Simulation summary

[HISS] O vacancy with 2 La in place of Hf and Zr beside it near the interface of orthorhombic Hf0.5Zr0.5O2(100) on amorphous SiO2, in o-Hf0.5Zr0.5O2, 0.3 Å away from interface 1 (remark: one site in one model; a hybrid's energy for a metal is a doubtful reference; not checked against measurements): passivation reaction energy (negative if exothermic) exchanging atoms with double hcp La, hcp Hf and hcp Zr (Fermi level at mid-gap of orthorhombic Hf0.5Zr0.5O2) = 1.97 eV